DFT results

Formula  Symmetry  Theory  Result
YRuRhB2  I-4m2, no. 119  DFT (r2SCAN)  resistivity–mean free path product along the worst axis 66.8 ×10⁻¹⁶ Ω m²
Ba2In2Ge2As  C2/m  DFT (r2SCAN)  resistivity–mean free path product along the worst axis 235 ×10⁻¹⁶ Ω m²
Mg6ZnAl2  P-62m, no. 189  DFT (r2SCAN)  resistivity–mean free path product along the worst axis 12.3 ×10⁻¹⁶ Ω m²
Sc2AuZn16  R3m, no. 160  DFT (r2SCAN)  resistivity–mean free path product along the worst axis 22.9 ×10⁻¹⁶ Ω m²
Sc4Mg3Pd  P4/mmm, no. 123  DFT (r2SCAN)  resistivity–mean free path product along the worst axis 17.4 ×10⁻¹⁶ Ω m²
Ba3CmSe7  Imm2, no. 44  r2SCAN+rVV10  resistivity–mean free path product along the worst axis 108 ×10⁻¹⁶ Ω m²; spin polarization of the current 100 %
CoRh4Ir5  P4/mmm, no. 123  DFT (r2SCAN)  resistivity–mean free path product along the worst axis 11.9 ×10⁻¹⁶ Ω m²
ScMg4Rh5  P4/mmm  DFT (r2SCAN)  resistivity–mean free path product along the worst axis 14.1 ×10⁻¹⁶ Ω m²
Sr3Fe2ZrO9  P-3m1, no. 164  r2SCAN+U  resistivity–mean free path product along the worst axis 123 ×10⁻¹⁶ Ω m²; spin polarization of the current 100 %
Hf2FeNi  P4/mmm  DFT (r2SCAN)  resistivity–mean free path product along the worst axis 10.9 ×10⁻¹⁶ Ω m²; spin polarization of the current 39 %
Ti2MnNiPt2Al2  P-4m2, no. 115  DFT (r2SCAN)  resistivity–mean free path product along the worst axis 19.6 ×10⁻¹⁶ Ω m²
NiCu2P  R3m, no. 160  DFT (r2SCAN)  resistivity–mean free path product along the worst axis 28.6 ×10⁻¹⁶ Ω m²
CaCuP  P-6m2  DFT (r2SCAN)  resistivity–mean free path product along the worst axis 37.2 ×10⁻¹⁶ Ω m²
IrPd2Bi4  C2/m, no. 12  DFT (r2SCAN)  resistivity–mean free path product along the worst axis 26.3 ×10⁻¹⁶ Ω m²
Ti2MoGe  P4/mmm, no. 123  DFT (r2SCAN)  resistivity–mean free path product along the worst axis 17.8 ×10⁻¹⁶ Ω m²
Ag3AuSe3  P-1  DFT (r2SCAN)  resistivity–mean free path product along the worst axis 129 ×10⁻¹⁶ Ω m²
LaPdPt  Imma, no. 74  DFT (r2SCAN)  resistivity–mean free path product along the worst axis 21.9 ×10⁻¹⁶ Ω m²
CoNi2Ga4  I4/mmm, no. 139  DFT (r2SCAN)  resistivity–mean free path product along the worst axis 10.8 ×10⁻¹⁶ Ω m²; spin polarization of the current 23 %
ScNiSn  P-62m  DFT (r2SCAN)  resistivity–mean free path product along the worst axis 178 ×10⁻¹⁶ Ω m²
Ti3Rh  Cmcm, no. 63  DFT (r2SCAN)  resistivity–mean free path product along the worst axis 21.9 ×10⁻¹⁶ Ω m²
RhSn  P6/mmm  DFT (r2SCAN)  resistivity–mean free path product along the worst axis 56.0 ×10⁻¹⁶ Ω m²
SrYAu2Ga4  Amm2, no. 38  DFT (r2SCAN)  resistivity–mean free path product along the worst axis 28.3 ×10⁻¹⁶ Ω m²
CrNb2Se4  C2/m, no. 12  DFT (r2SCAN)  resistivity–mean free path product along the worst axis 126 ×10⁻¹⁶ Ω m²
YHf2Ir2  I4/mmm, no. 139  DFT (r2SCAN)  resistivity–mean free path product along the worst axis 18.2 ×10⁻¹⁶ Ω m²
Ni3ZnSi2  P1, no. 1  DFT (r2SCAN)  resistivity–mean free path product along the worst axis 22.3 ×10⁻¹⁶ Ω m²
ordered CoGe0.5Si0.5  P2_1, no. 4  DFT (r2SCAN)  resistivity–mean free path product along the worst axis 102 ×10⁻¹⁶ Ω m²
TaNb3Ga2  Cmmm  DFT (r2SCAN)  resistivity–mean free path product along the worst axis 18.1 ×10⁻¹⁶ Ω m²
Pd2AgZn9  P4/mmm  DFT (r2SCAN)  resistivity–mean free path product along the worst axis 10.1 ×10⁻¹⁶ Ω m²
Sr3Pd4Sn7  C2/m  DFT (r2SCAN)  resistivity–mean free path product along the worst axis 27.6 ×10⁻¹⁶ Ω m²
Nb2NiGa3  P6_3/mmc, no. 194  DFT (r2SCAN)  resistivity–mean free path product along the worst axis 35.1 ×10⁻¹⁶ Ω m²
Mg3Ag4Al4  Immm, no. 71  DFT (r2SCAN)  resistivity–mean free path product along the worst axis 16.9 ×10⁻¹⁶ Ω m²
Rh4Pt4Sn  I4/mmm, no. 139  DFT (r2SCAN)  resistivity–mean free path product along the worst axis 7.21 ×10⁻¹⁶ Ω m²